DFT results

| Formula | Space group | Case | Functional | Remark | Result |
|---|---|---|---|---|---|
| SnPd2Y | - | (110)-oriented film, about 7 Å thick, with Ni for the outermost Pd | DFT (r2SCAN) | - | vacuum work function 3.50 eV |
| Lu2S2Te | Immm, #71 | - | r2SCAN+D3(BJ)-ATM+SOC | - | calculated direct gap Eg,dir 2.466 eV |
| GaY3Si3 | Imm2, #44 | (010) face, 10.4 Å film | DFT-PBEsol | - | N(E) within ~0.2 eV of EF 0.608 states/eV per atom |
| CaSc2Pt3 | P4/mmm | - | PET-MAD-S 1.6 (machine-learned potential) | - | atomic volume 18.9 Å³ per atom |
| vacancy-ordered double perovskite PdRb2Br6 | - | (110) face, 10.9 Å film | r2SCAN+D3(BJ)-ATM | - | CBM depth below vacuum 5.90 eV |
| TaLa2LiO6 | R-3, #148 | - | DFT (r2SCAN) | doubtful | electron effective mass 1.89 mₑ |
| ZrS2 | - | chlorine atom occupying a sulfur lattice site in a sheet, 1 in 24 | DFT (LDA) | doubtful | vacuum work function 5.45 eV |
| Cr2Ta | Fd-3m, #227 | iron atom occupying a tantalum lattice site, 1 in 8 | DFT-PBEsol | - | N(E) within ~0.4 eV of EF 0.990 states/eV per atom; spin polarization P close to the Fermi level -4.90 %; net spin magnetisation per cell 4.195 μB; maximum atom-resolved spin moment 2.628 μB |
| SnAu9 | C2/m, #12 | (100) face, 14.0 Å film | hybrid DFT (HSE06) | doubtful: it includes the strain energy of another functional's geometry | surface energy per unit area 0.95 J/m2 |
| Co4W3NbGe4 | Pm, #6 | - | r2SCAN+rVV10 | - | atomic volume 13.2 Å³ per atom |
| InRuMg2 | P63/mmc, #194 | (0001) face, 12.5 Å film | DFT (r2SCAN) | - | N(E) within ~0.2 eV of EF 0.672 states/eV per atom |
| SnAg2Sc2S6 | C2/m, #12 | (010) face, 16.7 Å film | HSEsol | - | CBM depth below vacuum 4.15 eV |
| L12 PtNi3 | Pm-3m | Rh substituting for Pt, 1 in 8 | AM05 | doubtful | net spin magnetisation per cell 19.17 μB |
| V2Cu3O8 | P21/c, #14 | sulfur atom occupying an oxygen lattice site (site 1 of 4), 1 in 16 | DFT-PBEsol | not the ground state | N(E) within ~0.4 eV of EF 0.353 states/eV per atom; spin polarization P close to the Fermi level -34.63 %; net spin magnetisation per cell 1.999 μB; maximum atom-resolved spin moment 0.535 μB |
| OsCs2Cl5Br | I4mm, #107 | (100) face, 7.3 Å film | hybrid DFT (HSE06) | - | VBM depth below vacuum 6.18 eV |
| Ni2PtF8 | - | (001) film, about 8 Å thick (on the ordered crystal's own axes), with Br for the outermost F | HISS | - | maximum atom-resolved spin moment 1.794 μB |
| LiBC | P-6m2, #187 | - | PET-OMAD-S (machine-learned potential) | - | C44 48.40 GPa; νH 0.190 |
| Pb3Ba | - | (0001)-oriented film, about 14 Å thick, with Sn for the outermost Pb | HISS | doubtful | N(E) within ~0.2 eV of EF 0.407 states/eV per atom |
| half-Heusler CoNbGe | - | neutral missing niobium atom, 48-atom cell, from the pure elements | PET-OMat-S (machine-learned potential) | - | ΔEf 3.71 eV |
| BeMg3C4N8 | I222, #23 | - | HSE06+BSE | - | binding energy Eb of the lowest-energy direct exciton 1.274 eV; BSE refractive index at 589 nm 1.823 |
| PdScSi | P31m, #157 | tantalum atom occupying a scandium lattice site, 1 in 9 | rev-vdW-DF2 | - | N(E) within ~0.4 eV of EF 0.533 states/eV per atom |
| Bi2AuPt | R-3m, #166 | (11-20) face, 8.0 Å film | WC | - | vacuum work function 4.38 eV |
| Pd4MgAs2 | P1, #1 | neutral missing arsenic atom (site 4 of 4), 28-atom cell | hybrid DFT (HSE06) | - | N(E) within ~0.4 eV of EF 0.300 states/eV per atom |
| Zn2ZrSc | P4/mmm, #123 | (110) face, 11.5 Å film | DFT (r2SCAN) | - | N(E) within ~0.2 eV of EF 0.758 states/eV per atom |
| SrCa2LaIr | P4/mmm | - | DFT-PBEsol | - | formation energy from the elements -0.24 eV per atom |
| SnCsS3 | P-1, #2 | (110) face, 14.4 Å film | r2SCAN+rVV10+SOC | - | CBM depth below vacuum 3.12 eV |
| Al6Ag5 | C2/m, #12 | germanium atom occupying an aluminum lattice site (next to 2 Ag and 10 Al), 1 in 18 | r2SCAN+SOC | - | N(E) within ~0.4 eV of EF 0.279 states/eV per atom |
| C15 Ni2Np | - | - | LDA+SOC | - | N(E) within ~0.4 eV of EF 1.993 states/eV per atom; maximum atom-resolved spin moment 2.585 μB; magnitude of the largest atomic orbital magnetic moment 2.240 μB |
| V2AuS4 | Imm2 | (110) surface, 12.3 Å film | DFT-PBEsol | - | N(E) within ~0.2 eV of EF 0.319 states/eV per atom |
| In2S | R-3m | Pb substituting for In (3-fold site), 1 in 16 | hybrid DFT (HSE06) | - | N(E) within ~0.4 eV of EF 0.283 states/eV per atom |
| CoAgCl3 | Cmc21, #36 | - | r2SCAN+rVV10 | not the ground state; doubtful: it includes the strain energy of another functional's geometry | formation energy from the elements -0.86 eV per atom |
| Hf2AsP | R-3m, #166 | tantalum atom occupying a hafnium lattice site, 1 in 32 | MACE-MPA-0 (machine-learned potential) | - | substitution energy 1.45 eV |